r2SCAN predicts that Cu3 Ge1 Mg2 (20-23) (#194) has a specific surface energy of 1.3 J/m2.
r2SCAN gives Hg1 Mg3 O16 S4 (112) (#115) (remark: perhaps lowered by a distortion) a specific surface energy of 0.3 J/m2.
r2SCAN+rVV10 predicts that Al1 Ba3 Bi3 (203) (#64) has a specific surface energy of 0.5 J/m2.
r2SCAN predicts that Ag1 Au2 In1 O6 Sc2 (31-2) (#12) has a specific surface energy of 0.8 J/m2.
r2SCAN+D4 predicts that Br1 Nb1 Te1 (100) (#12) has a specific surface energy of 0.1 J/m2.
r2SCAN predicts that η-carbide-type Ti4Cu2O (110) has a specific surface energy of 2.2 J/m2.
r2SCAN predicts that the (311) surface of Ba2Cd3O5 (C2/m) (remark: may be polar) has a specific surface energy of 0.8 J/m2.
r2SCAN predicts that Ni1 Pd3 Si4 (11-1) (#6) (spin-unpolarized) has a specific surface energy of 1.4 J/m2.
r2SCAN gives Ba3 In1 N1 (221) (#221) a specific surface energy of 0.3 J/m2.
r2SCAN+U+rVV10 gives Cu2 O1 (001) (#46) a specific surface energy of 0.9 J/m2.
r2SCAN+rVV10 gives In1 La4 Rb1 Te4 (133) (#12) a specific surface energy of 0.5 J/m2.
r2SCAN gives In1 La1 Pb5 (31-1) (#8) a specific surface energy of 0.4 J/m2.
r2SCAN gives the (11-20) surface of Sr3LuGaO6 (R-3c) a specific surface energy of 1.0 J/m2.
r2SCAN predicts that Cs2 Ge4 Ni1 Pt3 (010) (#21) (spin-unpolarized) has a specific surface energy of 0.3 J/m2.
r2SCAN+rVV10 gives the (010) surface of AcNbO4 (Cmc21) a specific surface energy of 0.8 J/m2.
r2SCAN predicts that Ca2 F4 Li1 Lu2 Na1 O8 Si2 (001) (#142) (remark: may be polar) has a specific surface energy of 1.2 J/m2.
r2SCAN gives the (11-23) surface of Sc3RhO6 (R-3) (remark: may be polar) a specific surface energy of 1.6 J/m2.
r2SCAN gives N1 Ti3 (20-21) (#182) a specific surface energy of 2.5 J/m2.
r2SCAN predicts that Ag5 Au2 In5 O48 S12 (10-1) (#2) has a specific surface energy of 0.3 J/m2.
r2SCAN predicts that Mo3 O36 Sc17 Tc1 (001) (#1) has a specific surface energy of 0.9 J/m2.
r2SCAN predicts that As7 Ga13 P7 Sb1 (41-50) (#146) has a specific surface energy of 0.6 J/m2.
r2SCAN+rVV10 predicts that Ag4 Pd2 Sn1 (010) (#65) has a specific surface energy of 1.2 J/m2.
r2SCAN predicts that the (120) surface of Lu7AgGe4O20 (P1) (remark: may be polar) has a specific surface energy of 1.1 J/m2.
r2SCAN gives Ge2 Sn1 (001) (#74) a specific surface energy of 0.7 J/m2.
r2SCAN predicts that the (112) surface of Ni2CuSi (I4/mmm) (no spin) has a specific surface energy of 1.6 J/m2.
r2SCAN gives Cr2 O6 Rh1 (210) (#136) a specific surface energy of 1.5 J/m2.
r2SCAN gives the (11-23) surface of La3InO6 (R-3) a specific surface energy of 1.0 J/m2.
r2SCAN gives Ag4 Cd8 I1 In3 Mg1 Se15 (100) (#6) a specific surface energy of 0.3 J/m2.
r2SCAN+rVV10 gives B1 Cl1 S1 (210) (#62) a specific surface energy of 0.2 J/m2.
r2SCAN predicts that the (100) surface of La8LuSc7SbAsSe12S8Br2 (P1) has a specific surface energy of 0.7 J/m2.
r2SCAN predicts that Al10 Ga4 O32 Sr12 Te1 (100) (#82) has a specific surface energy of 1.0 J/m2.
r2SCAN gives Cs2 H6 K1 Y1 (11-20) (#166) (remark: perhaps lowered by a distortion) a specific surface energy of 0.2 J/m2.